Simulation summary

Q: What does r2SCAN+rVV10 with HSE06 band edges give for a native mercury interstitial (Hg<sub>i</sub>) in HgNa<sub>4</sub>P<sub>2</sub> (R-3m) (in the growth environment that most promotes this defect)?
A: The formation energy (charge +2, Fermi level at VBM) is 0.17 eV, the formation energy (charge +1, Fermi level at VBM) is 0.52 eV and the formation energy (charge 0, Fermi level at VBM) is 0.60 eV.

Task: estimate the r²SCAN result for the CW<sub>2</sub> (001) surface (Pbcn) (terminated by C over W).
Answer: electron work function 5.77 eV
Experiment gives CW2 (phase not stated) a work function of 4.58 eV (Richardson value, A = 190 A/cm2K2, thermionic emission).

Q: What does r2SCAN with HSE06 band edges give for a fluorine dopant on an oxygen site (F<sub>O</sub>) in Nb<sub>2</sub>O<sub>15</sub>P<sub>4</sub> (P2<sub>1</sub>) (lattice site 2a (0.16 0.21 0.32), growth environment most favourable for its incorporation) (remark: further charges may be stable)?
A: The defect formation energy E^f for a mid-gap Fermi level is -0.98 eV.

Q: What does HSE06 give for the complex formed by a lithium dopant on a magnesium site and hydrogen at an interstitial site (Li<sub>Mg</sub>–H<sub>i</sub>) in rock-salt MgO (remark: shallow levels aren't counted)?
A: The maximum stable defect charge q is 0 e and the lowest stable charge state is -2 e.

Q: What does r2SCAN+rVV10 give for CaBiBS4 (C2/m)?
A: The exfoliation energy is 22.8 meV Å⁻², the E<sub>exf</sub> per atom is 65 meV atom⁻¹ and the monolayer IP is 6.35 eV.

Q: What does r²SCAN give for the (001) surface of Mg3Ta2O8 (C2/c) (ending in half a plane of Mg over 2 O)?
A: The energy of occupied surface states above the valence band maximum is 0.56 eV and the isotropic part of the surface stress tensor (positive for tension) is 1.1 N/m.

Q: What does HSE06 give for the B<sub>6</sub>HfO<sub>18</sub>Sr<sub>7</sub> (10-11) surface (R-3) (terminated by Sr over O, from the bulk band edges)?
A: The VBM depth below vacuum is 5.73 eV.

Q: What does HSE06 give for a nitrogen dopant on a selenium site (N<sub>Se</sub>) in AgBaFSe (P4/nmm)?
A: The ε(0/+) − E<sub>v</sub> is 0.30 eV, the E<sub>c</sub> − ε(0/+) is 1.97 eV, the ε(-/0) − E<sub>v</sub> is 1.22 eV and the E<sub>c</sub> − ε(-/0) is 1.05 eV.